Computed values

Co3Cu [P-6m2], Pd substituting for Cu, 25% Pd by r²SCAN+rVV10 => DOS within ~0.4 eV of EF 0.723 states/eV per atom, spin polarization near the Fermi level -61.94 %, total spin magnetic moment of the cell 21.59 μB, maximum local spin moment 1.973 μB
Ru2AlSi [P4/mmm, No. 123], ruthenium-site iridium (Ir_Ru), 1 in 16 by HSE06 => DOS within ~0.4 eV of EF 0.182 states/eV per atom
Hf3GaC [Cmcm, No. 63], neutral hafnium self-interstitial (Hf_i), 30-atom cell by r²SCAN+D3(BJ)-ATM => DOS within ~0.4 eV of EF 0.471 states/eV per atom
Y4ZnAl3 [P4/mmm, No. 123] by SG4 => DOS within ~0.4 eV of EF 0.508 states/eV per atom, shear modulus (VRH average) 35.70 GPa, E_VRH 91.14 GPa, elastic modulus C11 92.48 GPa, elastic modulus C12 49.79 GPa, elastic modulus C13 61.98 GPa
CuTl2PbN6O12 [Fmmm], neutral Cu-on-Tl antisite, 44-atom cell by HSE06 => DOS within ~0.4 eV of EF 0.000 states/eV per atom, total spin magnetic moment of the cell 2 μB, maximum local spin moment 0.654 μB
Ba2Au3Cu [Fmmm, No. 69] by BEEF-vdW => DOS within ~0.4 eV of EF 0.396 states/eV per atom
PdSbF6 [Fm-3m, No. 225], antimony-site bismuth (Bi_Sb), 1 in 4 by r²SCAN+SOC => DOS within ~0.4 eV of EF 0.408 states/eV per atom
NbMo2CrN4 [P3m1, No. 156], nitrogen-site oxygen (O_N) (next to 6 Mo), 1 in 16 by r²SCAN => DOS within ~0.4 eV of EF 0.535 states/eV per atom
Ni2Ge [P63/mmc, No. 194], germanium-site scandium (Sc_Ge), 1 in 12 by BEEF-vdW => DOS within ~0.4 eV of EF 0.605 states/eV per atom
Hf5Si4 [P63/mcm, No. 193] by GGA-PBEsol => DOS within ~0.4 eV of EF 0.443 states/eV per atom, shear modulus (VRH average) 98.84 GPa, E_VRH 243.1 GPa, elastic modulus C11 291.7 GPa, elastic modulus C12 85.40 GPa, elastic modulus C13 78.86 GPa
Mg7Ga4 [P-6m2, No. 187], gallium-site lead (Pb_Ga) (11-fold site), 1 in 12 by LDA => DOS within ~0.4 eV of EF 0.326 states/eV per atom
Rh3S8 [R-3], Br substituting for S (4-fold site), 1 in 24 by LAK => DOS within ~0.4 eV of EF 0.252 states/eV per atom
Zr5C3Sn2 [P-1, No. 2], neutral zirconium vacancy (V_Zr) (site 3 of 3), 30-atom cell by GGA-PBEsol => DOS within ~0.4 eV of EF 0.338 states/eV per atom
Mg15Mn [P-6m2, No. 187], magnesium-site gold (Au_Mg) (site 2 of 5), 1 in 30 by r²SCAN => DOS within ~0.4 eV of EF 0.391 states/eV per atom, spin polarization near the Fermi level -10.81 %, maximum local spin moment 4.372 μB
SrCu2O3 [Cmmm, No. 65], strontium-site scandium (Sc_Sr), 1 in 9 by SOGGA => DOS within ~0.4 eV of EF 0.319 states/eV per atom
Yb4Rh7Ge6 [Im-3m, No. 229], rhodium-site copper (Cu_Rh) (4-fold site), 1 in 14 by GGA-PBEsol (remark: doubtful) => DOS within ~0.4 eV of EF 3.200 states/eV per atom, total spin magnetic moment of the cell 1.43 μB